Computed values

* the reaction AlClF* → AlCl* + F* on Al-terminated Al3Ta(110): RPBE//rev-vdW-DF2 (remark: this method puts whole depositions too far uphill) reaction energy (each species adsorbed separately) 0.64 eV
* BN (boron nitride) (F4̄3m, #216), CTB on (111), rotational twin, free-hole concentration 10×10²⁰ cm⁻³: HSE06 on r2SCAN geometries (remark: not checked against measurements; the cell has little or no gap) fault energy 93.6 mJ/m²
* phosphorus–vanadium neutral-atom pair in isolation, lowest-energy state found, classical scattering from the repulsive branch, as a function of c.m. collision energy: scalar-relativistic CCSD(T) (remark: not checked against measurements; less sure, as one determinant describes the pair poorly) momentum-transfer cross section (at 100 eV) 3.10 Å², momentum-transfer cross section (at 300 eV) 1.86 Å², momentum-transfer cross section (at 1000 eV) 0.858 Å², momentum-transfer cross section (at 3000 eV) 0.382 Å²
* product complex of the gas-phase protolysis Mo(CH2CHCH2)Cp(CO)2 + HI → Mo(CH2CHCH2)I(CO)2 + CpH, singlet spin state: ωB97X-D3(BJ) H-C distance (bond that the reaction forms) 1.09 Å, H-C Mayer bond order (bond that the reaction forms) 0.95
* gas-phase dissociative electron attachment e⁻ + Ti(CF3)(OMe)3 → Ti(CF3)(OMe)2 + OCH3⁻: B2GP-PLYP-D3(BJ)//ωB97X-D3(BJ) (remark: not checked against measurements) thermochemical threshold energy at 0 K 2.82 eV
* SiO₂ (amorphous, 4.1 surface OH per nm²), C atom (in C7H20NSi, which has no bond to the surface; bonded to 2 H, N and C; one of 2 alike) of reacted SiMe3(NEt2) (turned into C7H20NSi (with H from the slab, with no bond to the surface)), adsorbate coverage of 0.69 per nm²: HSE06 ΔSCF on r2SCAN+rVV10 geometries (remark: its lab check passed, but had no case like this; one small patch, and a learned potential made the glass; the surface is metastable, as it has a lower form; other products may be lower) core-level C 1s binding energy (from the vacuum level of the adsorbate-free surface, calibrated to one measured line) 292.15 eV
* bare Cu2O(111), ordered monolayer of the phosphonic acid C7H9O3P (R-PO(OH)2 → RPO3H* + H*, R = benzyl, H* on a surface anion): BEEF-vdW on rev-vdW-DF2 geometries (remark: this kind of calculation missed its lab check; a non-stoichiometric surface may be more stable; at one density or more, not every molecule is bonded to the surface; at one density or more, protons moved, so the layer isn't quite the equation's product; at one density or more, includes a rearrangement of the surface) packing density with the lowest energy per molecule (out of 3.23 and 4.84) 3.23 molecules/nm²
* amorphous In-Ga-Zn oxide (In:Ga:Zn = 1:3:6), Ga atom (bonded to 4 O; 3.65 Å from the defect) at an O vacancy (charge 0; the missing O was bonded to 1 Ga and 3 Zn; nearest metals Zn at 1.5 Å, Ga at 1.5 Å, Zn at 2.0 Å, Zn at 2.3 Å and Zn at 3.4 Å): r²SCAN (remark: not checked against measurements; a learned potential made the glass; with the core hole its sign may differ) initial-state Ga 1s binding-energy shift (relative to its element's mean in the defect-free film) 0.12 eV, initial-state Ga 1s binding-energy shift (relative to the same atom without the defect) -0.05 eV
* In-Ga-Zn oxide (amorphous, 1:1:4 metal atomic ratio), O atom (bonded to 1 In and 2 Ga; 2.24 Å from the defect) at interstitial H (charge -1; as a hydroxyl; nearest metals Ga at 2.5 Å, Zn at 2.7 Å, In at 2.8 Å, Ga at 3.4 Å and Zn at 3.6 Å): LAK on r2SCAN geometries (remark: such values missed their lab check; a learned potential made the glass; metals trap two of the electrons, and in HSE06 such forms are almost never as stable as charge +1; includes a lasting rearrangement of the glass) quadrupole coupling C_Q of ¹⁷O 3.91 MHz
* MgCu2-type Al₂Ca, after r2SCAN structural relaxation: PBEsol + Boltzmann transport with a constant relaxation time (remark: the same calculation in r2SCAN missed its lab check on Hall coefficients for a constant mean free path) ordinary weak-field Hall coefficient at 295 K (negative if electron-like) 1.80 ×10⁻¹⁰ m³/C
* otherwise clean Si(001)-2×1 with rebonded SB steps, reaction H* + H* → H2(g) (recombinative desorption) at the two atoms of the upper terrace's last dimer (Ge-H and Ge-H), 4.73 nm² cell: r2SCAN+rVV10 (remark: the steps were kept buckled, though a level form with spins is lower in some methods) H-H distance at the transition state (a bond that the reaction forms) 0.96 Å, Ge-H distance at the transition state (a bond that the reaction breaks, shorter of two) 1.82 Å, Ge-H distance at the transition state (a bond that the reaction breaks, longer of two) 1.93 Å, lower bound on the transition state's imaginary frequency 922 cm-1
* short-circuited Pd(001)/KNbO₃(001)/Pd(001) capacitor with a tetragonal P4mm film, 17 cation planes thick, ending in KO, fcc Pd strained to fit the film, abrupt single-domain model, planes counted from the interface that the polarization points away from: r2SCAN+rVV10 (remark: not checked against measurements) out-of-plane polar cation-anion offset in cation plane 1 0.31 Å, out-of-plane polar cation-anion offset in cation plane 2 0.07 Å, out-of-plane polar cation-anion offset in cation plane 3 0.09 Å, out-of-plane polar cation-anion offset in cation plane 4 0.11 Å, out-of-plane polar cation-anion offset in cation plane 5 0.07 Å, out-of-plane polar cation-anion offset in cation plane 6 0.12 Å
* OH⁻-induced Si–C bond scission in Si(OH)F₂–CH₃ (low-k OSG cluster model) in aqueous solution, 3 added explicit waters, c(etchant) = 1 mol/L, along the associative path: LC-ωPBE-D3(BJ)/SMD//B3LYP-D4 (remark: this method missed its lab check) Gibbs energy of the reactant complex relative to the separated reactants (25 °C) -16.7 kJ/mol, Gibbs energy of the first transition state relative to the separated reactants (Si-O forms and 2 H transfers, 25 °C) 43.3 kJ/mol, Gibbs energy of the intermediate relative to the separated reactants (adduct, 25 °C) -22.3 kJ/mol, Gibbs energy of the second transition state relative to the separated reactants (Si-C breaks and 2 H transfers, 25 °C) 135.0 kJ/mol, Gibbs energy of the product complex relative to the separated reactants (25 °C) -126.5 kJ/mol
* interstitial O in non-crystalline In-Zn oxide of metal ratio In:Zn = 1:3, at a site where it rests at charge 0 as a peroxide ion, with O bonded to Zn at 1.98 Å, In at 2.18 Å, and O bonded to Zn at 1.94 Å, Zn at 2.08 Å, In at 2.27 Å, Fermi level at the conduction band minimum, against ½O2: DD-PBE0 (remark: a learned potential made the glass; not checked against measurements, and a related check on crystals missed; one site in one model) formation energy (charge -2) -1.10 eV
* gaseous Mo(iPrCp)H2, name: dihydrido(isopropylcyclopentadienyl)molybdenum: binary-encounter-Bethe (BEB) theory on Hartree-Fock orbitals with an ωB97M-V threshold (remark: not checked against measurements; Hartree-Fock's electronic state may differ from DFT's) electron-impact ionization rate coefficient (Maxwellian electrons, kT = 2 eV) 8.9e-16 m³/s, electron-impact ionization rate coefficient (Maxwellian electrons, kT = 3 eV) 6e-15 m³/s, electron-impact ionization rate coefficient (Maxwellian electrons, kT = 5 eV) 3.5e-14 m³/s, electron-impact ionization rate coefficient (Maxwellian electrons, kT = 10 eV) 1.7e-13 m³/s
* reaction Ni(tmeda)Cl2* → Ni(CH3N(CH3)CH2CHN(CH3)CH3)Cl2* + H* on Si-terminated NiSi2(111), tmeda: tetramethylethylenediamine: rev-vdW-DF2 (remark: this method missed its lab check; a much lower path may exist; it probably has a faster way to split) activation barrier from the adsorbed reactant 2.66 eV, energy of the transition state relative to the gas-phase reactant 1.07 eV
* SiH₃Cl* → SiH₂Cl* + H* on the Si-terminated (101̄1) surface of hexagonal MoSi₂: r2SCAN+rVV10//rev-vdW-DF2 (remark: not checked against measurements; a pose with a barely broken bond is lower) reaction energy (each species adsorbed separately) -1.04 eV
* hexagonal gallium mononitride, Ni on the Ga site, most stable configuration of each charge state: DD-r2SCAN (remark: not checked against measurements) lowest principal value of the elastic dipole (positive if it expands the crystal) (charge -1, Fermi level at the valence band top) 0.9 eV, middle principal value of the elastic dipole (positive if it expands the crystal) (charge -1, Fermi level at the valence band top) 2.7 eV, highest principal value of the elastic dipole (positive if it expands the crystal) (charge -1, Fermi level at the valence band top) 3.5 eV
* In-Ga-Zn oxide (amorphous, 2:1:1 metal atomic ratio), In atom (bonded to 5 O; 3.79 Å from the defect) at an O vacancy holding one H (charge +1; as H on metal; the missing O was bonded to 2 Ga and 1 Zn; nearest metals Ga at 1.8 Å, Zn at 1.9 Å, Ga at 2.6 Å, Ga at 2.7 Å and Ga at 3.7 Å): r²SCAN (remark: such values missed their lab check, which had only other elements; a learned potential made the glass) quadrupole coupling C_Q of ¹¹⁵In -360 MHz, field-gradient asymmetry η 0.52
* adsorbed B atom on the Rh(111) surface, B coverage 1.8 atoms/nm², lowest-energy site: rev-vdW-DF2 vibrational frequency of B in the fixed host (lowest of three modes) 461 cm⁻¹, vibrational frequency of B in the fixed host (middle of three modes) 462 cm⁻¹, vibrational frequency of B in the fixed host (highest of three modes) 564 cm⁻¹
* decomposition of adsorbed CHCHCHCCHCH to adsorbed CHCHCCH and adsorbed C₂H₂ on the Ru(101̄1) surface: r2SCAN+rVV10//rev-vdW-DF2 (remark: the same calculation in rev-vdW-DF2 missed its lab check) activation barrier from the adsorbed reactant 0.71 eV
* Langmuir–Hinshelwood step NH₂* + O* → NH* + OH* on the Al-terminated (110) face of γ-TiAl: RPBE//rev-vdW-DF2 (remark: not checked against measurements) reaction energy (each species adsorbed separately) 0.71 eV
* Re (rhenium) (P6₃/mmc, #194), substitutional Co impurity: r²SCAN (remark: not checked against measurements) solution energy (against bulk Co) 0.30 eV
* alpha-quartz germanium(IV) oxide (P3₁21, #152), P on the Ge site, most stable configuration of each charge state: r²SCAN (remark: not checked against measurements) lowest principal value of the elastic dipole (positive if it expands the crystal) (charge +1, Fermi level at the valence band top) -3.7 eV, middle principal value of the elastic dipole (positive if it expands the crystal) (charge +1, Fermi level at the valence band top) -2.5 eV, highest principal value of the elastic dipole (positive if it expands the crystal) (charge +1, Fermi level at the valence band top) -1.6 eV